DFT results

With r²SCAN+D3(BJ), we obtain for Li3Au3H4F2 (Cm) (remark: doubtful: it includes the strain energy of another functional's geometry) a ΔH_mix relative to LiAuH2 (R-3m) and LiAuF2 (R-3m) of -55.94 meV/atom.